We ran HSE06 hybrid DFT on tetragonal CuMn2InTe4 (I-42m) and found that its computed electronic band gap is 1.84 eV.